DFT (r2SCAN) gives H_i near the a-HfO2/a-InGa3Zn2O8 interface (6.3 Å from interface 1 in a-InGa3Zn2O8, bonded to 1 O for q = +1 and to 1 Ga + 1 Zn for q = -1) (remark: one site in one model; shallow levels aren't counted; includes a wider rearrangement of the stack) a stable charge across the gap of amorphous InGa3Zn2O8 of 1 e.

DFT (r2SCAN) gives Mg on Ga's site with added H near the interface of amorphous Al2O3 on amorphous InGa3Zn2O8 (2.3 Å into the amorphous InGa3Zn2O8 from interface 1) (remark: one site in one model; shallow levels aren't counted) a stable charge across the gap of amorphous InGa3Zn2O8 of 0.00 e.